DFT results

Na2InAsIBr5 (space group P1); PET-MAD-S 1.6 (machine-learned potential); formation energy -1.10 eV per atom